According to LAK on r2SCAN geometries, an O atom (bonded to 2 In and 2 Zn; 3.26 Å from the defect) at an O vacancy (charge 0; the missing O was bonded to 3 In; nearest metals In at 1.8 Å, In at 2.3 Å, In at 2.3 Å, Ga at 3.6 Å and Zn at 3.6 Å) in amorphous InGaZnO4 of low density (5.53 g/cm³) (remark: such values missed their lab check; a learned potential made the glass) has a nuclear quadrupole coupling constant C_Q of ¹⁷O of -1.65 MHz.